Simulation summary

Compound	Symmetry	Functional	Result
orthorhombic Na2BeH4	Fddd	DFT-PBE	theoretical band gap 4.84 eV
CaBeB	P63/mmc	DFT-r2SCAN	formation energy 0.19 eV/atom
cubic Nb4TcRu3	Im-3m	DFT-PBE	density 10.02 g/cm³; cohesive energy 7.11 eV/atom; states at Fermi level 1.22 per eV per atom
hexagonal CaCo2Zn3	P6/mmm	DFT-r2SCAN	volume 16.0 Å³/atom